First-principles data

Task: estimate the DFT-r2SCAN result for tetragonal Ti₆CuZn [P4/mmm].
Answer: density of states within about 0.4 eV of the Fermi level 1.260 states/eV per atom

Task: estimate the r2SCAN+rVV10 result for cubic Ti₄Ni₃Ag₅Al₄ [P4̄3m].
Answer: density of states within about 0.4 eV of the Fermi level 0.472 states/eV per atom and energy of mixing from TiAg2Al and TiNi2Al in the Fm-3m structure 54.45 meV/atom